{"formula": "oxygen left on a one-atom-thick ruthenium overlayer on the (111) face of platinum by an exposure of 30 L to O2 at 400 K", "xc": "the mean of r2SCAN and BEEF-vdW", "adsorption energy of the last O atoms [eV]": -2.27, "mean O adsorption energy [eV]": -2.67}
{"formula": "molybdenum Σ19(116) boundary with O incorporated interstitially at position no. 1", "xc": "r²SCAN", "excess volume [Å]": 0.387, "specific resistance [fΩ m²]": 0.929}
{"formula": "Sb-for-Si substitution in layer 2 of a-Ti0.50Si0.50/Si interface sample 11 (site 4, NN: 3 Ti + 2 Si)", "xc": "r2SCAN (VASP, relaxed)", "segregation energy from the bulk [eV]": -1.49, "shift of the electron barrier [eV]": -0.128, "volume added by the dopant [Å³]": 7.12}
{"formula": "sample 4 of the a-Ti0.50(Si,Ge)0.50/Si0.5Ge0.5 contact stack with Ga in place of Ge in the film (site 9, coordination shell of 5 Ti, 1 Ge and 2 Si)", "xc": "HSE06 + SOC", "segregation energy from the bulk [eV]": -0.73, "shift of the electron barrier [eV]": -0.02}
{"formula": "Ru(31-40) GB with O_i at site 1 and O_i at site 2", "xc": "r2SCAN (our DFT code, on a learned potential's structure, mesh ang: 32)", "segregation energy per defect [eV]": -1.54, "boundary energy [J/m²]": 0.8}
{"formula": "Sn substituting for Si on the film side of the interface between Si and amorphous Ti0.50Si0.50 (sample 7, site 1, coordinated by 3 Ti and 2 Si)", "xc": "HSE06 + SOC", "segregation energy from the bulk [eV]": -0.72, "shift of the electron barrier [eV]": -0.046}
{"formula": "Si migration along CH2–Si⁴⁺–O (CH2 substituting for O) at the Si(001)/SiO2 interface (model A, around site 19, Si–O–Si angles 144° and 155°)", "xc": "HSE06", "formation energy relative to the atom in crystalline Si [eV]": 3.37, "energy change in the hop [eV]": 0.760}
{"formula": "B-for-Si substitution in layer 2 of a-Ti0.50Si0.50/Si interface sample 14 (site 4, NN: 3 Ti + 3 Si)", "xc": "HSE06 + SOC", "segregation energy from the bulk [eV]": -0.75, "shift of the electron barrier [eV]": 0.216}
{"formula": "chemisorbed O on 1 ML Ir/Pd(111) strained by -2%", "xc": "the mean of r2SCAN and BEEF-vdW", "O adsorption energy at 1/4 ML [eV]": -2.06, "O adsorption energy from 1/4 to 1/2 ML [eV]": -1.57, "energy of swapping the top two layers under oxygen [eV/atom]": 0.17}
{"formula": "iridium Σ19(331) boundary with O incorporated interstitially at position no. 1", "xc": "r2SCAN (VASP, on a learned potential's structure, cutoff ev: 450, mesh ang: 45)", "segregation energy per defect [eV]": -1.63, "boundary energy [J/m²]": -0.18}
{"formula": "Se hopping along Ge(for Si⁰)-Si³⁺-O at a Si(001)/SiO2 interface, model A (entry 25: Si-Si 2.34 Å, Si-O-Si 140°) at -1.5% strain", "xc": "HSE06", "energy change in the hop [eV]": 1.04}
{"formula": "chemisorbed oxygen on Ru(0001) dosed at 400 K with 14 L of O2", "xc": "kinetic Monte Carlo on BEEF-vdW (VASP, hop ceiling: 3, lattice side: 96)", "oxygen coverage [ML]": 0.67}
{"formula": "S diffusion via Ge (replacing Si⁰) → Si²⁺ → O in Si(111)/SiO2 interface model C (entry 45, d(Si–Si) = 2.42 Å, ∠Si–O–Si = 139°)", "xc": "r2SCAN (VASP, on a learned potential's structure)", "formation energy relative to the atom in crystalline Si [eV]": -2.52, "energy change in the hop [eV]": 2.51, "migration barrier [eV]": 3.55}
{"formula": "Mo Σ11(332) grain boundary", "xc": "r2SCAN (our DFT code, on a learned potential's structure, grain ang: 18, mesh ang: 45, relaxed ang: 10)", "boundary energy [J/m²]": 1.932}
{"formula": "O2 on Ni(111), bare", "xc": "r2SCAN (our DFT code, free layers: 2, k points: 12, layers: 4)", "O2 dissociation barrier [eV]": 0.00, "O2 dissociative adsorption energy [eV]": -4.73, "work function before O2 arrives [eV]": 4.92}
{"formula": "Si-site Se at the junction of amorphous Ti0.33(Si,Ge)0.67 with Si0.5Ge0.5 (sample no. 4, layer 2, site no. 1, local environment: 1 Ge, 3 Si)", "xc": "r²SCAN", "volume added by the dopant [Å³]": 11.5, "energy left once the dopant is taken out [eV]": 0.00095, "volume change left once the dopant is taken out, in size [Å³]": 0.13}